Simulation summary

r2SCAN meta-GGA run on orthorhombic Ba2Ti2GeO8 (space group Cmm2, No. 35) finished: cell volume per atom = 16.2 Å³ per atom
r2SCAN meta-GGA run on (20-23)-oriented hexagonal ScRh2In surface (space group P6_3/mmc, No. 194) finished: surface formation energy = 1.40 J m⁻²
r2SCAN+rVV10 run on trigonal AgHgAsF6 (space group P3, No. 143), NM calculation finished: cell volume per atom = 14.8 Å³ per atom
r2SCAN meta-GGA run on orthorhombic CaNbO3 finished: Drude plasma frequency calculated with r2SCAN = 4.06 eV, r2SCAN resistivity of a square wire of width 8 nm at room temperature = 35.9 micro-ohm cm, electrical resistivity due to phonon scattering at 77 K, calculated with Ziman's formula and the r2SCAN functional = 1.58 micro-ohm cm, r2SCAN Drude scattering time τ at room temperature = 12.4 fs, temperature coefficient of the phonon-limited resistivity at room temperature in r2SCAN = 0.463 % per K, maximum-to-minimum directional resistivity ratio from the r²SCAN functional = 1.25
r2SCAN with independent particles and HSE06's gap, where absorption reaches 1 per μm run on monoclinic LiMgAuAl2O5 (space group P2_1/m, No. 11) (remark: 0.62 eV above the gap) finished: optical absorption edge taken at α = 1 μm⁻¹ = 3.13 eV
r2SCAN+rVV10 run on trigonal Au2Cd3 (space group P-3m1, No. 164) finished: E_form = -0.20 eV per atom
r2SCAN meta-GGA run on tetragonal Li11Pt2Au2 (space group P4/mmm, No. 123) finished: cell volume per atom = 15.2 Å³ per atom
r2SCAN+D4 run on monoclinic Li2I3 (space group C2/m, No. 12) finished: E_form = -1.08 eV per atom
r2SCAN meta-GGA run on TiAl7 (space group P4/mmm), spin-orbit: if heavy finished: α²F-weighted log-average phonon energy from r2SCAN, including any correction for SOC = 23.8 meV, defect-free London length λ_L calculated with r2SCAN, including the spin-orbit correction if any = 42 nm, intrinsic coherence length ξ_0 (r²SCAN, SOC-corrected where applicable) = 127 nm, r2SCAN Fermi-surface spread of the superconducting gap Δ_k, including any spin-orbit correction = 56 %, λ⟨ω²⟩ (r2SCAN, with any SOC correction) = 469 meV²
HSE06 hybrid DFT run on orthorhombic TlYO3 (space group Ibca, No. 73) finished: calculated bandgap = 2.05 eV
r2SCAN+D4 run on orthorhombic W3B2C (space group Cmcm, No. 63) finished: E_form = 0.10 eV per atom
r2SCAN meta-GGA run on (001)-oriented monoclinic Cu2CdSiTeS3 surface (space group Cm, No. 8) (remark: may be polar) finished: surface formation energy = 0.83 J m⁻²
Boltzmann equation in PET-MAD, on a structure that the potential relaxed and DFT didn't run on orthorhombic HgAl4As4Te (space group Imm2, No. 44), temperature: 300 finished: proportion of lattice thermal conductivity due to interband phonon tunnelling at room temperature (Boltzmann transport, machine-learned interatomic potential) = 4.90 %, 4ph share of the total scattering rate of heat-carrying phonons at room temperature (phonon BTE with an ML potential) = 14.2 %, Λ_50 at room temperature (phonon BTE, MLIP) = 12.2 nm, 300 K lattice thermal conductivity (LTC) along a from the Peierls–Boltzmann equation using a machine-learned potential = 3.88 W/m-K, b-axis lattice thermal conductivity at room temperature (machine-learned interatomic potential, phonon BTE) = 3.11 W/m-K, κ_L along c at room temperature (MLIP-BTE) = 0.98 W/m-K
r2SCAN meta-GGA run on tetragonal Cu2CdSiO4 (space group I-42m, No. 121) finished: cell volume per atom = 12.0 Å³ per atom
r2SCAN meta-GGA run on (100)-oriented monoclinic Cs2BaW2O8 surface (space group C2/c, No. 15) finished: ionisation energy = 5.40 eV
HSE06 hybrid DFT run on cubic Y2Zr2O7 (space group Fd-3m, No. 227) finished: calculated bandgap = 4.50 eV